Simulation summary

r2SCAN + Kubo-Greenwood on PBEsol geometries predicts that amorphous TiC (melt-quenched, atoms at rest) (remark: this method missed its lab check on glasses; some light atoms bonded to each other; not fully relaxed; a learned potential made the glass) has a zero-temperature resistivity of 245 μΩ cm.